Computed values

[DFT-r2SCAN] C49 HfSi2 (Cmcm), at 8 GPa: lowest optical phonon at the zone centre (negative if imaginary) = 127.5 cm⁻¹
[DFT-PBEsol] Zn2NiSi (P6_3/mmc, hexagonal): lowest optical phonon at the zone centre (negative if imaginary) = 87.73 cm⁻¹, resistivity from phonons at 300 K (in the basal plane) = 8.454 μΩ cm, resistivity from phonons at 300 K (along c) = 28.03 μΩ cm, electron-phonon coupling constant λ = 0.370, electrons' mean free path at 300 K = 13.08 nm